## (010) orthorhombic BeSiN₂ surface, 8.6 Å thick
r2SCAN results
conduction band minimum below the vacuum level: 2.69 eV

## majindeite (Mg₂Mo₃O₈)
r²SCAN+rVV10 results
remark: doubtful: this method may have relaxed the cell to another structure than the given one
theoretical largest spacing between adjacent energy levels near the Fermi level: 1.047 eV
theoretical gap between the highest occupied and lowest unoccupied levels: 1.047 eV

## (110) intermetallic Sc₃CoIn₂ surface (P4/mmm), 6.7 Å thick
MACE-MPA-0 (machine-learned potential) results
surface energy: 1.13 J/m^2

## titanium nickel phosphide (TiNi₄P₂) (P4₂/mnm), As atom occupying a P lattice site (AsP), site fraction 1/8
HSE06 results
N(E) within ~0.4 eV of E_F: 0.529 states/eV per atom

## strontium calcium magnesium oxide (SrCa₂Mg₃O₆) (C2/m)
SevenNet-l3i5+D3(BJ) (machine-learned potential) results
speed of sound (shear waves, polycrystal): 4.325 km/s
Debye temperature from elastic wave velocities: 620.5 K

## niobium zinc aluminum carbide (Nb₄ZnAlC₂) (P6̄m2)
LDA results
N(E) within ~0.4 eV of E_F: 0.445 states/eV per atom

## intermetallic VFe₂Ni (P4/mmm)
PBEsol+DMFT results
largest screened d-shell local moment in the paramagnetic phase: 0.936 μB
largest instantaneous d-electron local moment: 2.012 μB

## manganese nickel selenide (MnNi₃Se₄) (P4̄3m)
PBEsol results
remark: doubtful: the average over energy may be far from the value at the Fermi level itself, and can even change the other way
N(E) within ~0.4 eV of E_F: 0.651 states/eV per atom

## intermetallic UPtAl (P6̄2m), neutral vacancy on the Pt sublattice (VPt) (next to 6 Al and 3 U), calculated in a cell of 27 atoms
LDA results
N(E) within ~0.4 eV of E_F: 2.049 states/eV per atom
spin polarization P close to the Fermi level: 52.32 %
M_tot per cell: 16.59 μB
largest on-site spin moment: 1.869 μB

## Sb₃Te₂Se₂ (C2/m), S atom occupying a Te lattice site (STe), 12.5% S-doped
r2SCAN results
remark: doubtful: the cells may differ in a second way, such as a distortion that only some of them made, so their differences needn't come from the stated change
N(E) within ~0.4 eV of E_F: 0.318 states/eV per atom

## intermetallic SrMg₄Pd₂ (P4₂/mnm), Au atom occupying a Pd lattice site (AuPd), site fraction 1/8
optPBE-vdW results
N(E) within ~0.4 eV of E_F: 0.430 states/eV per atom

## (101̄1) intermetallic Ba₂Pt₂Al surface (R3̄m), 15.0 Å thick
HSE06 results
remark: doubtful: it includes the strain energy of another functional's geometry
surface energy: 0.74 J/m^2